Relaxed structures from a DFT study of interstitial H at the coincidence interface of Al-terminated θ-CuAl2(001) with Ta-terminated WC-type TaN(0001)

They can include metastable forms and reference structures, such as a clean host or a free molecule. Learned potentials proposed many of the starting structures, and made any amorphous part.

A slab (Al62Cu31HN45Ta60), relaxed in r2SCAN with the first 48 atoms held:
199
Lattice="6.0007 6.0007 0 -12.0015 6.0007 0 0 0 35.52" pbc="T T F"
N 1.68 2.054 13.746
N -9.531 5.256 13.701
N -1.928 5.659 13.749
N 5.671 6.046 13.747
N -4.745 6.469 13.737
N -7.523 7.259 13.728
N -5.535 9.249 13.729
N -1.137 2.862 13.8
N -3.934 3.651 13.75
N 3.668 4.057 13.757
N -6.737 4.447 13.77
N 0.883 4.844 13.791
N 2.879 6.842 13.792
N 0.071 7.654 13.776
N -2.721 8.462 13.771
Ta -2.366 4.076 15.233
Ta -5.137 4.861 15.187
Ta -7.973 5.676 15.172
Ta -0.339 6.023 15.22
Ta -10.721 6.429 15.155
Ta -3.154 6.846 15.186
Ta 1.687 8.048 15.224
Ta -8.712 8.436 15.191
Ta -3.969 9.682 15.174
Ta -6.727 10.421 15.196
Ta -1.525 1.22 15.271
Ta 0.488 3.234 15.269
Ta 2.478 5.23 15.32
Ta -5.948 7.657 15.251
Ta -1.124 8.832 15.311
Cu -6.841 4.748 17.242
Cu -3.059 8.53 17.239
Cu -9.945 7.494 17.337
Cu -5.804 11.642 17.342
Cu -2.603 2.602 17.419
Cu -0.912 4.29 17.423
Al -4.739 3.614 17.632
Al -9.335 5.018 17.601
Al -1.927 6.425 17.613
Al -4.758 6.456 17.589
Al 0.818 6.852 17.598
Al -8.035 9.699 17.561
Al -7.471 7.071 17.698
Al -5.394 9.16 17.7
Al -0.283 1.967 17.804
Al 1.44 4.119 17.8
Al 3.557 6.237 17.795
Al -1.16 8.836 18.72
Ta -1.534 1.257 6.513
Ta 0.467 3.257 6.513
Ta -2.331 4.054 6.514
Ta -5.13 4.853 6.507
Ta 2.467 5.257 6.514
Ta -7.932 5.655 6.5
Ta -0.331 6.055 6.515
Ta -10.735 6.458 6.503
Ta -3.13 6.854 6.507
Ta -5.932 7.655 6.5
Ta 1.669 8.055 6.515
Ta -8.735 8.458 6.504
Ta -1.129 8.854 6.508
Ta -3.931 9.655 6.5
Ta -6.734 10.458 6.504
N 1.665 2.059 7.98
N -1.133 2.856 7.989
N -3.932 3.654 7.987
N 3.665 4.059 7.981
N -6.732 4.454 7.979
N 0.868 4.856 7.99
N -9.534 5.257 7.973
N -1.931 5.655 7.987
N 5.665 6.059 7.98
N -4.732 6.455 7.978
N 2.867 6.856 7.99
N -7.534 7.258 7.973
N 0.069 7.655 7.988
N -2.731 8.455 7.979
N -5.534 9.258 7.973
Ta -1.528 1.251 9.416
Ta 0.472 3.252 9.415
Ta -2.326 4.05 9.414
Ta -5.126 4.849 9.405
Ta 2.473 5.251 9.417
Ta -7.927 5.65 9.396
Ta -0.326 6.05 9.416
Ta -10.729 6.452 9.399
Ta -3.126 6.85 9.405
Ta -5.927 7.651 9.397
Ta 1.674 8.05 9.416
Ta -8.729 8.453 9.401
Ta -1.125 8.849 9.409
Ta -3.927 9.65 9.396
Ta -6.729 10.452 9.401
N -9.531 5.253 10.846
N 1.668 2.058 10.859
N -1.131 2.853 10.879
N -3.93 3.651 10.87
N 3.667 4.057 10.863
N -6.73 4.449 10.861
N 0.871 4.853 10.88
N -1.928 5.653 10.87
N 5.666 6.056 10.86
N -4.731 6.454 10.858
N 2.871 6.853 10.88
N -7.53 7.255 10.851
N 0.07 7.653 10.875
N -2.726 8.454 10.861
N -5.532 9.254 10.851
Ta -1.529 1.252 12.337
Ta 0.471 3.251 12.337
Ta -2.327 4.05 12.325
Ta -5.129 4.849 12.31
Ta 2.473 5.251 12.34
Ta -7.926 5.649 12.295
Ta -0.324 6.051 12.329
Ta -10.731 6.454 12.293
Ta -3.126 6.853 12.31
Ta -5.928 7.652 12.303
Ta 1.673 8.048 12.329
Ta -8.728 8.454 12.305
Ta -1.126 8.85 12.333
Ta -3.925 9.65 12.295
Ta -6.73 10.452 12.306
Cu -9.139 8.401 19.305
Cu -6.734 10.846 19.307
Cu -3.766 1.967 19.364
Cu -6.304 5.243 19.449
Cu -0.321 5.453 19.368
Cu -3.557 7.972 19.45
Al -2.281 3.945 19.876
Al -10.63 6.3 19.86
Al -1.508 1.151 20.388
Al 0.523 3.178 20.384
Al -7.394 7.195 20.642
Al -5.472 9.14 20.628
Al -2.697 10.316 20.58
Al -5.518 3.122 20.741
Al 3.372 4.301 20.679
Al -4.242 5.927 20.69
Al 1.513 6.135 20.775
Al -1.468 7.207 20.767
Cu -9.529 8.079 21.606
Cu -6.442 11.209 21.64
Cu -3.474 2.167 21.769
Cu -0.555 5.135 21.75
Cu -6.508 5.17 21.815
Cu -3.524 8.147 21.846
Al 0.416 1.253 22.729
Al -7.458 9.136 22.825
Al -1.49 3.141 22.922
Al -4.385 4.198 22.901
Al 1.52 4.18 22.877
Al -8.622 6.051 22.906
Al 3.463 6.134 22.922
Al -1.543 9.142 22.912
Al -2.544 6.117 23.001
Al -5.549 7.219 23
Al 0.406 7.208 23.078
Al -4.533 10.117 23.076
Cu -9.494 8.153 24.013
Cu -6.551 11.241 24.067
Cu -3.526 2.14 24.201
Cu -6.427 5.084 24.187
Cu -0.521 5.153 24.234
Cu -3.513 8.117 24.397
Cu -5.996 8.944 24.901
Al 0.467 3.005 25.071
Al -10.604 6.295 25.104
Al 3.576 4.077 25.249
Al -7.634 7.014 25.242
Al 1.61 5.976 25.323
Al -2.739 10.34 25.259
Al -1.499 1.125 25.407
Al -0.768 8.434 25.433
Cu -2.07 3.686 25.506
Al -4.492 4.099 25.565
Al -2.431 6.243 25.696
Al -5.089 6.838 26.028
Cu -6.598 4.912 26.549
Cu -6.284 11.107 26.58
Cu -3.51 1.989 26.688
Cu -9.308 7.883 26.738
Al -0.441 4.757 26.938
Cu -4.472 9.16 26.85
Al 0.363 1.698 27.421
Al -6.984 8.91 27.368
Al 2.028 4.028 27.467
Al -10.059 5.492 27.595
Al -5.438 3.033 27.95
Al -3.061 4.687 27.903
Al 3.853 5.954 27.866
Al -2.199 9.591 27.887
Al 1.218 6.445 28.045
Al -7.721 6.505 28.145
Al -1.287 7.035 28.076
Al -3.828 7.348 28.393
Al -1.798 2.518 28.462
Al -5.534 5.424 28.927
H 4.019 6.901 29.316

A slab (Al62Cu31HN45Ta60), relaxed in r2SCAN with the first 48 atoms held:
199
Lattice="6.0007 6.0007 0 -12.0015 6.0007 0 0 0 35.52" pbc="T T F"
N 1.68 2.054 13.746
N -9.531 5.256 13.701
N -1.928 5.659 13.749
N 5.671 6.046 13.747
N -4.745 6.469 13.737
N -7.523 7.259 13.728
N -5.535 9.249 13.729
N -1.137 2.862 13.8
N -3.934 3.651 13.75
N 3.668 4.057 13.757
N -6.737 4.447 13.77
N 0.883 4.844 13.791
N 2.879 6.842 13.792
N 0.071 7.654 13.776
N -2.721 8.462 13.771
Ta -2.366 4.076 15.233
Ta -5.137 4.861 15.187
Ta -7.973 5.676 15.172
Ta -0.339 6.023 15.22
Ta -10.721 6.429 15.155
Ta -3.154 6.846 15.186
Ta 1.687 8.048 15.224
Ta -8.712 8.436 15.191
Ta -3.969 9.682 15.174
Ta -6.727 10.421 15.196
Ta -1.525 1.22 15.271
Ta 0.488 3.234 15.269
Ta 2.478 5.23 15.32
Ta -5.948 7.657 15.251
Ta -1.124 8.832 15.311
Cu -6.841 4.748 17.242
Cu -3.059 8.53 17.239
Cu -9.945 7.494 17.337
Cu -5.804 11.642 17.342
Cu -2.603 2.602 17.419
Cu -0.912 4.29 17.423
Al -4.739 3.614 17.632
Al -9.335 5.018 17.601
Al -1.927 6.425 17.613
Al -4.758 6.456 17.589
Al 0.818 6.852 17.598
Al -8.035 9.699 17.561
Al -7.471 7.071 17.698
Al -5.394 9.16 17.7
Al -0.283 1.967 17.804
Al 1.44 4.119 17.8
Al 3.557 6.237 17.795
Al -1.16 8.836 18.72
H 2.854 6.868 5.396
Ta -1.508 1.259 6.513
Ta 0.47 3.254 6.513
Ta -2.328 4.06 6.515
Ta -5.13 4.853 6.508
Ta 2.465 5.231 6.513
Ta -7.932 5.655 6.496
Ta -0.337 6.051 6.516
Ta -10.735 6.458 6.504
Ta -3.129 6.853 6.506
Ta -5.933 7.656 6.499
Ta 1.653 8.072 6.517
Ta -8.735 8.458 6.505
Ta -1.129 8.853 6.509
Ta -3.932 9.656 6.499
Ta -6.73 10.454 6.504
N 1.666 2.058 7.981
N -1.131 2.858 7.987
N -3.935 3.659 7.986
N 3.666 4.053 7.98
N -6.732 4.454 7.979
N 0.865 4.855 7.987
N -9.533 5.255 7.973
N -1.93 5.654 7.987
N 5.67 6.058 7.979
N -4.731 6.457 7.979
N 2.868 6.856 7.978
N -7.533 7.255 7.973
N 0.064 7.658 7.987
N -2.732 8.455 7.979
N -5.535 9.259 7.972
Ta -1.529 1.251 9.413
Ta 0.473 3.251 9.417
Ta -2.326 4.049 9.415
Ta -5.127 4.849 9.407
Ta 2.473 5.253 9.414
Ta -7.926 5.649 9.396
Ta -0.325 6.05 9.417
Ta -10.728 6.452 9.4
Ta -3.126 6.85 9.406
Ta -5.927 7.651 9.397
Ta 1.674 8.05 9.414
Ta -8.729 8.451 9.403
Ta -1.126 8.85 9.411
Ta -3.926 9.65 9.396
Ta -6.729 10.453 9.402
N -9.53 5.253 10.847
N 1.668 2.058 10.86
N -1.13 2.853 10.877
N -3.93 3.65 10.87
N 3.667 4.057 10.863
N -6.73 4.449 10.862
N 0.872 4.853 10.879
N -1.928 5.653 10.869
N 5.665 6.057 10.859
N -4.731 6.454 10.858
N 2.871 6.853 10.878
N -7.53 7.255 10.851
N 0.071 7.653 10.875
N -2.726 8.454 10.862
N -5.532 9.254 10.851
Ta -1.529 1.252 12.337
Ta 0.471 3.251 12.337
Ta -2.327 4.05 12.325
Ta -5.129 4.849 12.311
Ta 2.473 5.251 12.339
Ta -7.926 5.649 12.295
Ta -0.324 6.051 12.329
Ta -10.73 6.453 12.294
Ta -3.126 6.852 12.311
Ta -5.928 7.652 12.303
Ta 1.673 8.048 12.329
Ta -8.728 8.454 12.305
Ta -1.126 8.85 12.333
Ta -3.925 9.65 12.295
Ta -6.73 10.452 12.306
Cu -3.775 1.975 19.349
Cu -9.137 8.395 19.315
Cu -6.729 10.839 19.3
Cu -0.326 5.45 19.369
Cu -6.33 5.249 19.454
Cu -3.549 7.995 19.46
Al -2.287 3.949 19.863
Al -10.62 6.296 19.884
Al -1.506 1.151 20.372
Al 0.53 3.178 20.394
Al -5.464 9.15 20.634
Al -2.68 10.322 20.625
Al -5.532 3.125 20.729
Al 3.386 4.301 20.679
Al -4.254 5.952 20.675
Al 1.531 6.127 20.741
Al -7.388 7.195 20.661
Al -1.468 7.208 20.772
Cu -9.509 8.086 21.63
Cu -6.419 11.228 21.623
Cu -3.46 2.194 21.726
Cu -0.546 5.128 21.748
Cu -6.51 5.161 21.831
Cu -3.513 8.155 21.858
Al 0.437 1.266 22.755
Al -7.437 9.154 22.83
Al -1.461 3.15 22.94
Al -4.394 4.233 22.854
Al 1.534 4.177 22.882
Al 3.474 6.149 22.883
Al -8.573 6.061 22.959
Al -2.544 6.114 23.013
Al -5.555 7.218 23.009
Al 0.431 7.178 23.022
Al -1.51 9.099 22.997
Al -4.495 10.151 23.065
Cu -9.463 8.165 24.044
Cu -6.52 11.251 24.039
Cu -3.539 2.231 24.117
Cu -6.392 5.057 24.218
Cu -0.475 5.157 24.245
Cu -3.566 8.157 24.358
Cu -5.967 8.979 24.913
Al -10.5 6.214 25.078
Al -1.461 1.195 25.234
Al 0.567 3.067 25.162
Al 3.608 4.11 25.267
Al 1.65 5.988 25.32
Al -7.56 7.045 25.3
Al -2.543 10.268 25.311
Al -4.235 4.452 25.516
Al -0.137 8.522 25.477
Cu -1.933 3.654 25.572
Al -2.158 6.533 25.608
Al -4.936 7.02 26.204
Cu -3.667 2.077 26.478
Cu -6.42 5.043 26.606
Cu -6.271 11.207 26.555
Cu -9.389 7.947 26.695
Cu -4.367 9.367 26.816
Al -0.417 4.899 27.029
Al -6.921 8.999 27.358
Al 0.209 1.713 27.481
Al 2.034 4.109 27.507
Al 3.815 6.148 27.649
Al -10.091 5.649 27.674
Al -2.98 5.281 27.911
Al -1.167 7.354 28.016
Al -2.093 9.875 28
Al -5.135 3.329 28.087
Al -7.72 6.64 28.125
Al 1.301 6.62 28.128
Al -2.049 2.868 28.167
Al -3.743 7.775 28.6
Al -5.456 5.767 28.985

A slab (Al62Cu31HN45Ta60), relaxed in r2SCAN with the first 48 atoms held:
199
Lattice="6.0007 6.0007 0 -12.0015 6.0007 0 0 0 35.52" pbc="T T F"
N 1.68 2.054 13.746
N -9.531 5.256 13.701
N -1.928 5.659 13.749
N 5.671 6.046 13.747
N -4.745 6.469 13.737
N -7.523 7.259 13.728
N -5.535 9.249 13.729
N -1.137 2.862 13.8
N -3.934 3.651 13.75
N 3.668 4.057 13.757
N -6.737 4.447 13.77
N 0.883 4.844 13.791
N 2.879 6.842 13.792
N 0.071 7.654 13.776
N -2.721 8.462 13.771
Ta -2.366 4.076 15.233
Ta -5.137 4.861 15.187
Ta -7.973 5.676 15.172
Ta -0.339 6.023 15.22
Ta -10.721 6.429 15.155
Ta -3.154 6.846 15.186
Ta 1.687 8.048 15.224
Ta -8.712 8.436 15.191
Ta -3.969 9.682 15.174
Ta -6.727 10.421 15.196
Ta -1.525 1.22 15.271
Ta 0.488 3.234 15.269
Ta 2.478 5.23 15.32
Ta -5.948 7.657 15.251
Ta -1.124 8.832 15.311
Cu -6.841 4.748 17.242
Cu -3.059 8.53 17.239
Cu -9.945 7.494 17.337
Cu -5.804 11.642 17.342
Cu -2.603 2.602 17.419
Cu -0.912 4.29 17.423
Al -4.739 3.614 17.632
Al -9.335 5.018 17.601
Al -1.927 6.425 17.613
Al -4.758 6.456 17.589
Al 0.818 6.852 17.598
Al -8.035 9.699 17.561
Al -7.471 7.071 17.698
Al -5.394 9.16 17.7
Al -0.283 1.967 17.804
Al 1.44 4.119 17.8
Al 3.557 6.237 17.795
Al -1.16 8.836 18.72
Ta -1.534 1.257 6.514
Ta 0.467 3.257 6.514
Ta -2.331 4.054 6.514
Ta -5.13 4.853 6.507
Ta 2.467 5.257 6.514
Ta -7.932 5.655 6.5
Ta -0.33 6.055 6.515
Ta -10.735 6.457 6.503
Ta -3.13 6.854 6.507
Ta -5.932 7.655 6.5
Ta 1.67 8.055 6.515
Ta -8.734 8.458 6.504
Ta -1.129 8.854 6.508
Ta -3.931 9.655 6.5
Ta -6.734 10.458 6.504
N 1.665 2.059 7.98
N -1.133 2.856 7.99
N -3.932 3.654 7.987
N 3.666 4.058 7.981
N -6.732 4.454 7.979
N 0.868 4.856 7.99
N -9.534 5.257 7.973
N -1.931 5.655 7.987
N 5.665 6.059 7.98
N -4.732 6.455 7.978
N 2.868 6.856 7.99
N -7.534 7.257 7.973
N 0.069 7.655 7.988
N -2.731 8.455 7.979
N -5.534 9.258 7.974
Ta -1.528 1.251 9.416
Ta 0.472 3.252 9.416
Ta -2.326 4.049 9.415
Ta -5.126 4.849 9.405
Ta 2.473 5.251 9.417
Ta -7.927 5.65 9.396
Ta -0.326 6.05 9.416
Ta -10.729 6.452 9.399
Ta -3.125 6.85 9.406
Ta -5.927 7.651 9.397
Ta 1.674 8.05 9.416
Ta -8.729 8.452 9.401
Ta -1.125 8.849 9.41
Ta -3.927 9.65 9.396
Ta -6.729 10.452 9.402
N -9.531 5.253 10.846
N 1.668 2.058 10.859
N -1.13 2.853 10.879
N -3.93 3.651 10.87
N 3.667 4.057 10.863
N -6.73 4.449 10.861
N 0.871 4.853 10.88
N -1.928 5.653 10.87
N 5.666 6.056 10.86
N -4.731 6.454 10.858
N 2.87 6.853 10.881
N -7.53 7.255 10.851
N 0.07 7.653 10.875
N -2.726 8.453 10.862
N -5.532 9.254 10.851
Ta -1.528 1.252 12.338
Ta 0.471 3.251 12.337
Ta -2.327 4.05 12.325
Ta -5.129 4.849 12.311
Ta 2.473 5.251 12.34
Ta -7.926 5.649 12.295
Ta -0.324 6.051 12.329
Ta -10.73 6.453 12.293
Ta -3.126 6.852 12.311
Ta -5.928 7.652 12.303
Ta 1.673 8.048 12.33
Ta -8.728 8.453 12.305
Ta -1.126 8.85 12.333
Ta -3.925 9.65 12.296
Ta -6.73 10.452 12.306
Cu -9.144 8.397 19.31
Cu -6.72 10.84 19.308
Cu -3.772 1.985 19.353
Cu -0.343 5.45 19.374
Cu -6.294 5.249 19.453
Cu -3.552 7.974 19.455
Al -2.283 3.946 19.877
Al -10.606 6.279 19.89
Al -1.498 1.151 20.378
Al 0.525 3.189 20.392
Al -7.389 7.197 20.641
Al -5.46 9.133 20.639
Al -2.663 10.285 20.62
Al -5.518 3.138 20.74
Al 3.393 4.286 20.688
Al -4.24 5.94 20.711
Al 1.561 6.099 20.688
Al -1.472 7.204 20.773
Cu -9.531 8.087 21.616
Cu -6.429 11.22 21.64
Cu -3.438 2.2 21.736
Cu -0.533 5.133 21.783
Cu -6.502 5.172 21.833
Cu -3.503 8.146 21.876
Al 0.385 1.294 22.745
Al -7.449 9.136 22.832
Al -4.399 4.222 22.929
Al 1.515 4.177 22.901
Al -8.612 6.07 22.868
Al 3.473 6.154 22.899
Al 0.493 7.169 22.888
Al -1.496 3.189 23.023
Al -2.538 6.135 23.036
Al -5.551 7.225 23.016
Al -1.44 9.074 22.969
Al -4.541 10.108 23.054
Cu -9.507 8.158 24.02
Cu -6.546 11.234 24.064
Cu -3.572 2.177 24.184
Cu -6.425 5.13 24.233
Cu -0.496 5.25 24.329
Cu -3.558 8.103 24.446
Cu -6.002 8.929 24.95
Al -10.528 6.224 25.017
Al -2.656 10.314 25.055
Al 0.526 3.063 25.231
Al -1.466 1.193 25.291
Al 3.63 4.017 25.28
Al 1.792 5.888 25.308
Al -7.683 6.985 25.303
Al -0.146 7.812 25.368
Cu -2.075 3.703 25.595
Al -4.554 4.157 25.615
Al -2.479 6.297 25.771
Al -5.153 6.806 26.112
Cu -3.651 1.965 26.649
Cu -9.373 7.972 26.638
Cu -6.104 11.07 26.572
Cu -6.773 4.931 26.677
Al -0.418 5.011 26.904
Cu -4.479 9.072 26.914
Al -2.052 8.764 27.097
Al -9.637 5.334 27.35
Al -7.039 9.041 27.44
Al 0.444 1.347 27.46
Al 1.925 4.007 27.537
Al 3.849 5.91 27.606
Al -3.059 4.723 27.947
Al -1.641 2.618 28.027
Al -5.536 2.989 27.969
Al 1.323 6.463 28.317
Al -7.588 6.719 28.275
Al -3.797 7.33 28.552
Al -1.239 6.809 28.726
Al -5.488 5.389 28.906
H -8.945 5.809 28.896

A slab (Al62Cu31N45Ta60), relaxed in r2SCAN with the first 48 atoms held:
198
Lattice="6.0007 6.0007 0 -12.0015 6.0007 0 0 0 35.52" pbc="T T F"
N 1.68 2.054 13.746
N -9.531 5.256 13.701
N -1.928 5.659 13.749
N 5.671 6.046 13.747
N -4.745 6.469 13.737
N -7.523 7.259 13.728
N -5.535 9.249 13.729
N -1.137 2.862 13.8
N -3.934 3.651 13.75
N 3.668 4.057 13.757
N -6.737 4.447 13.77
N 0.883 4.844 13.791
N 2.879 6.842 13.792
N 0.071 7.654 13.776
N -2.721 8.462 13.771
Ta -2.366 4.076 15.233
Ta -5.137 4.861 15.187
Ta -7.973 5.676 15.172
Ta -0.339 6.023 15.22
Ta -10.721 6.429 15.155
Ta -3.154 6.846 15.186
Ta 1.687 8.048 15.224
Ta -8.712 8.436 15.191
Ta -3.969 9.682 15.174
Ta -6.727 10.421 15.196
Ta -1.525 1.22 15.271
Ta 0.488 3.234 15.269
Ta 2.478 5.23 15.32
Ta -5.948 7.657 15.251
Ta -1.124 8.832 15.311
Cu -6.841 4.748 17.242
Cu -3.059 8.53 17.239
Cu -9.945 7.494 17.337
Cu -5.804 11.642 17.342
Cu -2.603 2.602 17.419
Cu -0.912 4.29 17.423
Al -4.739 3.614 17.632
Al -9.335 5.018 17.601
Al -1.927 6.425 17.613
Al -4.758 6.456 17.589
Al 0.818 6.852 17.598
Al -8.035 9.699 17.561
Al -7.471 7.071 17.698
Al -5.394 9.16 17.7
Al -0.283 1.967 17.804
Al 1.44 4.119 17.8
Al 3.557 6.237 17.795
Al -1.16 8.836 18.72
Ta -1.534 1.257 6.514
Ta 0.467 3.257 6.514
Ta -2.331 4.054 6.514
Ta -5.13 4.853 6.507
Ta 2.467 5.257 6.514
Ta -7.932 5.655 6.5
Ta -0.33 6.055 6.515
Ta -10.735 6.457 6.503
Ta -3.13 6.854 6.507
Ta -5.932 7.655 6.5
Ta 1.669 8.055 6.515
Ta -8.734 8.458 6.504
Ta -1.129 8.854 6.508
Ta -3.931 9.655 6.5
Ta -6.734 10.458 6.504
N 1.665 2.059 7.98
N -1.133 2.856 7.99
N -3.932 3.654 7.987
N 3.665 4.058 7.981
N -6.732 4.454 7.979
N 0.868 4.856 7.99
N -9.534 5.257 7.973
N -1.931 5.655 7.987
N 5.665 6.059 7.98
N -4.732 6.455 7.978
N 2.868 6.856 7.99
N -7.534 7.257 7.973
N 0.069 7.655 7.988
N -2.731 8.455 7.979
N -5.534 9.258 7.974
Ta -1.528 1.251 9.416
Ta 0.472 3.252 9.416
Ta -2.326 4.049 9.415
Ta -5.126 4.849 9.405
Ta 2.473 5.251 9.417
Ta -7.927 5.65 9.396
Ta -0.326 6.05 9.416
Ta -10.729 6.452 9.399
Ta -3.126 6.85 9.405
Ta -5.927 7.651 9.397
Ta 1.674 8.05 9.416
Ta -8.729 8.452 9.401
Ta -1.125 8.849 9.409
Ta -3.927 9.65 9.396
Ta -6.729 10.452 9.402
N -9.531 5.253 10.846
N 1.668 2.058 10.859
N -1.13 2.853 10.879
N -3.93 3.651 10.87
N 3.667 4.057 10.863
N -6.73 4.449 10.861
N 0.871 4.853 10.88
N -1.928 5.653 10.87
N 5.666 6.056 10.86
N -4.731 6.454 10.858
N 2.87 6.853 10.881
N -7.53 7.255 10.851
N 0.07 7.653 10.875
N -2.726 8.454 10.862
N -5.532 9.254 10.851
Ta -1.529 1.252 12.338
Ta 0.471 3.251 12.337
Ta -2.327 4.05 12.325
Ta -5.129 4.849 12.311
Ta 2.473 5.251 12.34
Ta -7.926 5.649 12.295
Ta -0.324 6.051 12.329
Ta -10.73 6.453 12.294
Ta -3.126 6.852 12.311
Ta -5.928 7.652 12.303
Ta 1.673 8.048 12.33
Ta -8.728 8.453 12.305
Ta -1.126 8.85 12.333
Ta -3.925 9.65 12.296
Ta -6.73 10.452 12.306
Cu -3.77 1.984 19.349
Cu -9.15 8.397 19.319
Cu -6.725 10.847 19.311
Cu -0.338 5.446 19.375
Cu -6.304 5.253 19.452
Cu -3.555 7.98 19.451
Al -2.284 3.95 19.875
Al -10.612 6.29 19.875
Al -1.494 1.155 20.379
Al 0.529 3.192 20.4
Al -5.462 9.143 20.633
Al -2.67 10.299 20.619
Al -5.516 3.137 20.733
Al 3.396 4.285 20.697
Al -4.236 5.934 20.695
Al 1.567 6.102 20.689
Al -7.395 7.199 20.652
Al -1.475 7.198 20.764
Cu -9.533 8.088 21.636
Cu -6.419 11.229 21.644
Cu -3.429 2.205 21.729
Cu -0.521 5.144 21.785
Cu -6.501 5.168 21.825
Cu -3.506 8.147 21.857
Al 0.392 1.295 22.785
Al -7.455 9.152 22.843
Al -4.393 4.225 22.914
Al 1.523 4.18 22.918
Al -8.6 6.073 22.899
Al 3.484 6.161 22.898
Al 0.499 7.192 22.879
Al -1.486 3.206 23.013
Al -2.53 6.136 23.041
Al -5.567 7.224 22.985
Al -1.45 9.079 22.963
Al -4.528 10.121 23.056
Cu -9.504 8.17 24.047
Cu -6.529 11.246 24.073
Cu -3.565 2.192 24.184
Cu -6.42 5.126 24.226
Cu -0.455 5.279 24.315
Cu -3.574 8.091 24.387
Cu -5.976 8.919 24.907
Al -10.507 6.22 25.076
Al -2.637 10.276 25.091
Al -1.446 1.233 25.257
Al 0.54 3.073 25.292
Al 3.675 4.005 25.338
Al 1.838 5.91 25.3
Al -7.685 6.977 25.309
Al -0.106 7.852 25.367
Cu -2.058 3.772 25.542
Al -4.523 4.174 25.598
Al -2.463 6.37 25.777
Al -5.172 6.789 26.126
Cu -6.098 10.998 26.576
Cu -3.59 2.004 26.669
Cu -6.723 4.904 26.675
Cu -9.356 7.974 26.688
Cu -4.356 9.016 26.801
Al -0.383 5.097 26.864
Al -1.95 8.771 27.166
Al -9.634 5.258 27.44
Al -6.883 8.887 27.391
Al 0.489 1.225 27.512
Al 1.921 4.02 27.553
Al 3.867 5.928 27.553
Al -1.486 2.693 27.881
Al -3.039 4.727 27.917
Al -5.452 3.033 28.018
Al 1.36 6.491 28.323
Al -7.7 6.668 28.291
Al -3.743 7.335 28.539
Al -1.189 6.799 28.8
Al -5.493 5.466 28.905
